{"compound": "NiMn2TiO6", "space_group": "R-3", "method": "r2SCAN+U", "shear modulus [GPa]": 82, "Young's modulus [GPa]": 214}
{"compound": "wurtzite-derived Mg2SbN3 (010) surface", "method": "DFT-r2SCAN", "surface energy [J/m2]": 1.53}
{"compound": "Mg13ZnGe14Sb27P", "space_group": "P1", "method": "HSEsol", "calculated band gap [eV]": 0.99}
{"compound": "ordered In0.25Al0.75Sb", "space_group": "Pmn21", "method": "an optimally tuned hybrid (PBE-based)", "tuned share of exact exchange at short range [%]": 26.9, "spread of the Wannier function that it's tuned on [Å²]": 4.36}
{"compound": "Pt2Se3S", "space_group": "P-3m1", "method": "r2SCAN+rVV10", "density [g/cm³]": 8.82, "energy above competing phases [meV/atom]": 4, "cohesive energy [eV/atom]": 4.34}
{"compound": "Hg2ScIn3Sn2S12", "space_group": "C2/m", "method": "r2SCAN+rVV10", "net magnetic moment [μB/atom]": 0.00}
{"compound": "CuAl3O6", "space_group": "Cm", "method": "DFT-r2SCAN", "largest atomic moment [μB]": 1.06, "magnetisation [T]": 0.00, "lead of parallel spins over the best other order [meV per magnetic atom]": -4}
{"compound": "CdAl2GeAs4", "space_group": "I-42m", "method": "G₀W₀@r2SCAN (with r2SCAN's spin-orbit coupling added)", "calculated least direct gap by G0W0 with spin-orbit coupling [eV]": 1.81, "calculated excess of the least direct gap over the band gap by G0W0 with spin-orbit coupling [eV]": 0.00}
{"compound": "LaW4B4 (130) surface", "space_group": "P42/n", "method": "DFT-r2SCAN", "surface energy [J/m2]": 2.22}
{"compound": "Mg2NiF6", "space_group": "P42/mnm", "method": "DFT-HSE06", "calculated band gap [eV]": 6.65}
{"compound": "ZnAl2GeAs4 (101) surface", "space_group": "P-42m", "method": "DFT-r2SCAN", "surface energy [J/m2]": 0.81}
{"compound": "Y2ScSi2", "space_group": "P4/mbm", "method": "DFT-PBEsol", "shear modulus [GPa]": 64, "Young's modulus [GPa]": 154}
{"compound": "B20 PtAl (210) surface", "space_group": "P213", "method": "DFT-r2SCAN", "surface energy [J/m2]": 1.79}
{"compound": "KNa2Cu2AgP2", "space_group": "C2/m", "method": "DFT-r2SCAN", "net magnetic moment [μB/atom]": 0.00}
{"compound": "thallium magnesium fluoride", "space_group": "R-3m", "method": "DFT-HSE06", "calculated band gap [eV]": 5.84}
{"compound": "TlIn7Te8Se4", "space_group": "P1", "method": "r2SCAN+rVV10", "formation energy [eV/atom]": -0.45}
{"compound": "lithium zirconate", "space_group": "Cmcm", "method": "DFT-r2SCAN", "bulk modulus [GPa]": 118}
{"compound": "KBa3Ag4", "space_group": "Pmm2", "method": "r2SCAN+rVV10", "net magnetic moment [μB/atom]": 0.00}
{"compound": "Na2Ni3Ge5", "space_group": "Ibam", "method": "RPBE", "remark": "relaxed again to a volume 9% larger than its try's", "adsorption energy of H by RPBE [eV]": 0.03, "adsorption energy of OH by RPBE [eV]": -0.45, "adsorption energy of H less that of OH by RPBE [eV]": 0.48}
{"compound": "Al3VO6", "space_group": "R-3", "system": "(001) surface", "method": "r2SCAN+U", "ionization energy [eV]": 4.89}
{"compound": "GeWO4", "space_group": "P21/c", "method": "DFT-PBEsol", "formation energy [eV/atom]": -1.85}
{"compound": "Ta3Re4Al", "space_group": "I4/mmm", "method": "DFT-r2SCAN", "shear modulus [GPa]": 127, "Young's modulus [GPa]": 331}
{"compound": "MnSc2Se2S2", "space_group": "Cm", "method": "DFT-r2SCAN", "density [g/cm³]": 4.03, "energy above competing phases [meV/atom]": 32, "cohesive energy [eV/atom]": 4.94}
{"compound": "CrSnF7", "space_group": "P21/c", "method": "DFT-HSE06", "calculated band gap [eV]": 5.18}